DFT results

diffusion of the pair of substitutional S and a vacancy on Al sites along the coincidence interface of Al3Sc(111) with two sheets of graphene, matched at 3:16 surface cells, rotated by 30°, graphene strained by 1.8% and 1.8% | RPBE+D4 (remark: the same calculation in r2SCAN missed its lab check; an idealized interface) | segregation energy relative to the same defect in bulk Al₃Sc (negative = favourable): -2.14 eV
diffusion of the interstitial B along the Σ5 (310)[001] symmetric tilt grain boundary in L12 Al3Sc | PBEsol (remark: not checked against measurements) | segregation energy relative to the same defect in bulk Al₃Sc (negative = favourable): -1.01 eV